Computed values

Calculations on B on Si's site next to Mg on Si's site in 4H-SiC (space group P63mc) (4H polytype, charge -2, spin 1/2, on the quasi-cubic site of Si and the quasi-cubic site of Si, about C1 symmetry, nucleus: Si with 4 C at 1.87 to 1.90 Å, 1.87 Å from the atom with the most spin) with HSE06 yield a Voronoi atomic spin population ρ of 0.006 electrons, a s-orbital spin population in the atom's PAW sphere of -0.004 electrons, an integrated p spin density inside the atomic PAW sphere of -0.007 electrons and a d-orbital spin population in the atom's PAW sphere of 0.011 electrons.
Calculations on the band of the Si-O stretch of OH bonded to Si and Ta (mixed with the Si-O stretch of OH bonded to Si; one mode per cell) at the reacting site before the step Ta-O-H* + HfCl4 → Ta-O-HfCl3* + HCl (earlier: TaCl5 binds at O-H and loses Cl as HCl, then H2O replaces the grafted group's Cl with OH, releasing HCl (four times)) on α-cristobalite SiO2(101) with 4.9 single silanols per nm² (1.6 nm² cell) with rev-vdW-DF2 (remark: not checked against measurements) yield an IR intensity per cell with the field normal to the surface of 42 km/mol.
With TASK, we obtain for In substituting for Hf near the a-HfO2/a-InGaZnO4 interface (interface 1, depth 5.7 Å into a-HfO2, 7 oxygen neighbors) (remark: one site in one model; involves a charge at which the stack's own anions bond to each other; not converged with the cell's size; the same calculation in HSE06 missed its lab check) a thermodynamic transition level ε(+1/-1) relative to the valence band maximum of amorphous InGaZnO4 of 0.70 eV.
Calculations on Si_Ti at the Σ5 (310)[001] symmetrical tilt grain boundary in B1 TiN (one impurity atom per 0.57 nm²) with r2SCAN (remark: not checked against measurements) yield a solute-induced change in the work of separation per solute atom in the Rice-Wang model, lowest-energy site on either fracture surface (negative = embrittling) of -0.74 eV, a ΔW_sep (solute at its lowest-energy fracture-surface site) of -0.21 J/m² and a ΔE_seg,surf vs substitutional site in bulk TiN, most stable site on either fracture surface, negative if bound of -1.20 eV.
Calculations on the transition state of the gas-phase protolysis Al(CH3CH(CH3)O)(CH3)(OH) + H2O → Al(CH3CH(CH3)O)(OH)2 + CH4 (reaction path with 2S+1 = 1) with ωB97X-D3(BJ) yield an absolute frequency of the imaginary mode of 1257 cm-1, a length of the additional Al-H bond between the two reactants of 1.80 Å, a Mayer bond order of the additional Al–H bond between the two reactants of 0.14 and a net charge of the first reactant fragment from Hirshfeld population analysis of -0.04 e.
With RPBE, we obtain for Pd_4/RuO2(110) (clean surface) (most favorable adsorption geometry found, cluster unreacted with the surface) (remark: the same calculation in r2SCAN+rVV10 missed its lab check; the slab's magnetism may be an artefact) an energy gain per atom on clustering of isolated adatoms (positive if clustering is favourable) of 0.51 eV, a detachment energy of one atom to an isolated adatom of 1.03 eV, a mean adsorption energy per atom relative to free atoms (positive = exothermic) of 2.13 eV and a fragmentation energy into adsorbed clusters of 2 and 2 atoms of 1.17 eV.
With r2SCAN ΔSCF on r2SCAN+rVV10 geometries, we obtain for a C atom (bonded to N and 3 C; C-N 1.52 Å, C-C 1.53 Å) of intact adsorbed SiH2(NHtBu)2 on am-InGaZnO4 with a surface OH concentration of 6.9 per nm² (coverage = 0.43/nm2) (remark: its lab check passed, but had no case like this; one small patch, and a learned potential made the glass; the surface is metastable, as it has a lower form; a bond of the surface opens) a C 1s binding energy (referenced to the vacuum level of the adsorbate-free surface, calibrated to one measured line) of 290.96 eV.
With LAK on r2SCAN geometries, we obtain for a Zn atom (bonded to 5 O; to 4 O without the defect; 3.95 Å from the defect) at interstitial H (charge -1; as H on metal; nearest metals Zn at 1.6 Å, Zn at 1.8 Å, Zn at 2.7 Å, Zn at 3.0 Å and Ga at 3.1 Å) in amorphous In-Ga-Zn-O (In:Ga:Zn = 1:1:4) (remark: such values missed their lab check; a learned potential made the glass; usually not the lowest form at this charge) a nuclear quadrupole coupling constant C_Q of ⁶⁷Zn of 16.6 MHz.
With PBEsol on HSE06 geometries, we obtain for O on N's site next to interstitial H in h-BN (space group P63/mmc) (at the measured lattice, charge +1, spin 1/2, about Cs symmetry, nucleus: B with 1 H at 1.35 Å, 2 N at 1.45 Å and 1 O at 1.55 Å, 1.35 Å from the atom with the most spin) an isotropic ¹¹B hyperfine coupling constant of 9.58 MHz, an axial part b of the boron-11 hyperfine tensor (where A∥ = a + 2b) of 11.3 MHz, a nuclear quadrupole coupling constant of ¹¹B of -1.93 MHz and a Voronoi atomic spin population ρ of 0.057 electrons.
Calculations on Ag incorporated on the B sublattice in zinc-blende BP (space group #216) with DD-RSH-CAM (remark: less sure for a partly filled d or f shell; a charge may not be stable) yield a trap level Et − Ev (1+/2+) of 0.06 eV and a trap depth Ec − Et (1+/2+) of 1.89 eV.
Calculations on heavily doped InSb (F-43m) with 6.25% substitution of Sb by Si ([Si] = 9.0×10²⁰ cm⁻³) (periodic dopant array, charge state q = 0, cell fixed to the undoped r2SCAN+rVV10 lattice, no SOC) with TASK on r2SCAN geometries (remark: the same calculation in HSE06 missed its lab check) yield a theoretical Δ(EC − EV) of the pristine host with the same density p of jellium-compensated holes of 0.007 eV, an absorption-edge upshift ΔE (undoped host + jellium, same hole concentration p) of 0.629 eV, a hole optical mass in the jellium-doped pure host at equal carrier density of 0.390 m_e and an unscreened plasma energy Ep of the host crystal with the same hole density compensated by jellium instead of dopant ions of 1.79 eV.
With PBEsol, we obtain for Mo randomly substituted for Ru in Ru (space group #194) (concentration of 6.2 per 100 host sites) a shortest Mo–Mo distance of 2.67 Å, a shortest Mo–Ru distance of 2.60 Å and a shortest Ru–Ru distance of 2.60 Å.
With r2SCAN, we obtain for an O atom (bonded to 1 Ga and 2 Zn; 3.18 Å from the defect) at an O vacancy (charge +2; the missing O was bonded to 3 Ga; nearest metals Ga at 2.3 Å, Ga at 2.3 Å, Ga at 2.9 Å, Ga at 3.0 Å and Zn at 3.3 Å) in non-crystalline Ga-Zn oxide of metal composition Ga:Zn = 5:1 (remark: such values missed their lab check; a learned potential made the glass; includes a lasting rearrangement of the glass; the sign means little, as η is near 1) a ¹⁷O quadrupolar coupling constant C_Q of 5.24 MHz and an asymmetry parameter η of the electric field gradient tensor of 0.94.
With RPBE//r2SCAN+rVV10, we obtain for the etch reaction BaF2(s) + CH3OH(g) → BaF(OCH3)(g) + HF(g) of BaF2 bulk phase (space group Fm-3m) (remark: only r2SCAN+rVV10 has a lab check's verdict) an overall reaction energy, normalized per atom removed of 3.55 eV.
Calculations on the step SiH2Cl2* → SiH2Cl* + Cl* on EtCp-precovered NiSi(111) (Ni/Si termination, 1.9 EtCp nm⁻²) (surface cell area 1.54 nm²) with harmonic transition-state theory on RPBE//rev-vdW-DF2 (remark: only an estimate, as no saddle converged) yield a log10 of the reverse rate constant in s⁻¹ at 300 °C, per site at unit coverages of -1.8.
With harmonic transition-state theory on rev-vdW-DF2, we obtain for the elementary step CH3CH2OH* → CH2CH2OH* + H* on CO-covered Mo(110) with 10.7 preadsorbed CO per nm² (surface cell area 1.12 nm²) (remark: this method missed its lab check on clean surfaces' barriers; the barrier may be too high, as the path starts above the reactants' lowest state) a 200 °C forward rate constant, log10(k/s⁻¹) of 1.7, a 300 °C forward rate constant, log10(k/s⁻¹) of 3.5, a 400 °C forward rate constant, log10(k/s⁻¹) of 4.8, a log10 of the reverse rate constant in s⁻¹ at 300 °C, per site at unit coverages of 4.9 and a base-10 logarithm of the reaction probability per incident gas molecule at 300 °C, if not blocked by the layer of -10.8.
Calculations on a surface Ga atom (bonded to 5 O, and to Cl of the adsorbate; 1.7 Å below the adsorbate-free surface's top heavy atom) beside reacted HCl (split into Cl (on Ga) and H (on O)) on (010)-oriented β-Ga2O3 with a hydroxylated surface (terminal OH: 5.8 × 10¹⁴ cm⁻², bridging OH: 5.8 × 10¹⁴ cm⁻²) (coverage = 0.73/nm2) with HSE06 ΔSCF on r2SCAN+rVV10 geometries (remark: its lab check passed, but had no case like this; other products may be lower) yield a ΔBE(Ga 2p3/2) vs. the substrate peak of -0.01 eV.
Calculations on an Zn atom inserted into amorphous WO3 (Fermi level at the middle of the band gap) with PBEsol on r2SCAN geometries (remark: not checked against measurements; a learned potential made the glass) yield a charge state with the lowest formation energy of 2 e.
With HSE06, we obtain for the complex formed by H at an interstitial site and Al incorporated on the Ge sublattice in hexagonal GeO2 (charge +1, spin 1/2, about C1 symmetry, nucleus: O with 1 Al at 1.82 Å and 1 Ge at 1.83 Å, with the most spin) (remark: HSE06, which gave the structure, may spread the hole too far) an integrated p spin density inside the atomic PAW sphere of 0.639 electrons.
Calculations on the reaction Si-O + NH3 → Si-NH2 + H-O of one molecule with one Si-O bond in amorphous Zn2SiO4 (at one 1.64 Å bond picked as typical, with the attacked Si bonded to 4 O, and the leaving O to 1 Si and 2 Zn at angles of 121° and 125° to the bond) with r2SCAN on r2SCAN+rVV10 geometries (remark: barely checked against measurements; a learned potential made the glass; other bonds change too; probably about 0.2 eV too low, to judge by coupled cluster on molecules; the search is unsure in glasses with a metal; the highest of 2 saddles; includes the molecule's move from another atom, where it may react more easily; a higher saddle may lie on the way) yield a ΔE‡ relative to the molecule's lowest minimum beside the bond of 1.35 eV.
With PBE0-D3(BJ)/SMD//B3LYP-D4, we obtain for the aqueous cleavage of the Si-O bond of Si(OH)3-OAs(OH)2 (a cluster model of arsenic-doped oxide) by H2F3⁻ (3 further explicit waters, etchant at 1 mol/L, associative path) (remark: this method missed its lab check; the change with temperature is unreliable) a log10 of the Eyring rate constant per bond (s⁻¹) at 80 °C and 1 M etchant of 3.4.
Calculations on vacancy-assisted Ge migration in Pd2Si (space group #189) (substitutional on the Pd site, paired with V_Pd) with RPBE on r2SCAN geometries (remark: the same calculation in r2SCAN missed its lab check) yield an Ea for diffusion at constant cv of 0.58 eV.
Calculations on AlTi (space group #123) (L1_0 structure, equibiaxial tension in the (110) plane, stress-free along the normal) with PBEsol (remark: not checked against measurements; in r2SCAN an instability sets in before the peak) yield a theoretical biaxial strength at the first true-stress peak of 22.4 GPa and an engineering strain at the ideal biaxial strength of 22 %.
With PBEsol ΔSCF on r2SCAN+rVV10 geometries, we obtain for an O atom (in C4H13HfN2O; bonded to H and Hf, and to Zr of the surface) of the adsorbed product of the step O-Hf(NMe2)3* + H2O → O-Hf(NMe2)2(OH)* + HNMe2 (earlier: Hf(NMe2)4 binds at O-H and loses NMe2 as HNMe2) on hydroxylated monoclinic ZrO2 (-111) facet with 4.5 μ-OH groups per nm² (coverage = 0.75/nm2) (remark: not checked against measurements; the product may have lower forms) an EB(O 1s) − EB(O 1s of O bonded to 2 H in gas-phase H2O) of -3.06 eV.
Calculations on polar orthorhombic ZrO2 (space group 29) with a cation-site Sn fraction of 6.25% ((111) film biaxially strained by -2%, one Zr30Sn2O64 SQS, P reversal in 32 f.u., lowest path found, path unconstrained) with r2SCAN+rVV10 (remark: not checked against measurements) yield a ΔEsw (switching barrier) of 23.1 meV per formula unit.
With optB88-vdW//rev-vdW-DF2, we obtain for SiH2Cl2 adsorbed on silicon-terminated RhSi(011) with the MnP structure (lattice axes b < a < c) and a precoverage of 20.2 Rh per nm² (surface cell area 1.58 nm²) (remark: the same calculation in rev-vdW-DF2 missed its lab check on clean surfaces; an adsorbed state may be short-lived; it may split as it lands) an E_ads (negative if bound) of -0.92 eV.
With HISS, we obtain for an F-decorated regular Ge-Ge bond near the GeO2/Ge(001) interface (z = 1.1 Å into Ge, with z = 0 at interface 1) (remark: one site in one model; not checked against measurements) a binding energy of F relative to a free F atom (positive if bound), charge state 0 before and after binding of 2.89 eV, a F binding energy with respect to the isolated atom, Fermi energy at the valence-band edge of Ge (positive if binding is favourable) of 3.62 eV, a fluorine binding energy referenced to the free atom for a Fermi level in the middle of the germanium band gap (positive when bound) of 3.15 eV and a fluorine binding energy referenced to the free atom for a Fermi level at the germanium conduction band edge (positive when bound) of 3.50 eV.
Calculations on the etch step (*N)2SiF2 + HF(g) → (*N)SiF3 + *NH (HF breaking the Si-N back bond; once the site has reacted with 1 HF) on β-Si3N4(10-10) with NH2 and NH coverages of 4.5 and 4.5 nm⁻² (1.32 nm² surface cell) with rev-vdW-DF2//r2SCAN+rVV10 (remark: r2SCAN+rVV10 missed its lab check on barriers) yield an E(TS) − E(adsorbed reactants) of 1.77 eV, a ΔE‡ measured from the separated reactants of 0.88 eV and an activation energy of the reverse reaction of 1.80 eV.
Calculations on the reaction HCl* → Cl* + H* on Ni-terminated δ-Ni2Si(100) (axes b < a < c) precovered with 2.9 PF3 per nm² (surface cell area 1.05 nm²) with harmonic transition-state theory on r2SCAN+rVV10//rev-vdW-DF2 (remark: the same calculation in rev-vdW-DF2 missed its lab check on clean surfaces' barriers) yield a 200 °C forward rate constant, log10(k/s⁻¹) of 12.8, a 300 °C forward rate constant, log10(k/s⁻¹) of 12.8, a 400 °C forward rate constant, log10(k/s⁻¹) of 12.9 and a log10 of the reverse rate constant in s⁻¹ at 300 °C, per site at unit coverages of 4.1.
Calculations on the aqueous conversion of [Bi(C2O4)2(H2O)3]⁻ (distorted pentagonal bipyramidal, singlet, ligand bound by 4 carboxyl O) to [Bi(C2O4)2(H2O)]⁻ (square pyramidal, singlet, ligand bound by 4 carboxyl O) (balanced by liquid water; ligand, in any protonation state: oxalate) with r2SCAN-D4/SMD//B3LYP-D4 with no outer waters (remark: not checked against measurements) yield a ΔG° at 25 °C of -8.0 kJ mol⁻¹.
Calculations on H_i near the o-HfO2(100)/a-Al2O3 interface (3.5 Å from interface 1 in a-Al2O3, bonded to 1 O for q = +1 and to 2 Al for q = -1) with TASK (remark: one site in one model; its depth differs with its charge; the same calculation in HSE06 missed its lab check) yield a thermodynamic transition level (+1/-1) with respect to the valence band maximum of orthorhombic HfO2 of 3.48 eV.
With ωB97X-D3(BJ), we obtain for the transition state of the gas-phase ligand exchange GeH4 + Al(CH3)2Cl → GeH3Cl + AlH(CH3)2 (singlet path) a breaking Ge–H bond length of 1.87 Å, a MBO of the breaking Ge–H bond of 0.38, a breaking Al–Cl bond length of 2.30 Å, a MBO of the breaking Al–Cl bond of 0.61, a length of the forming Ge–Cl bond of 2.42 Å and a Mayer bond index for the forming Ge-Cl bond of 0.54.